Calculated properties

Task: estimate the r²SCAN result for Ni2Y3 in #65.
Answer: Ni local moment 0.05 Bohr magnetons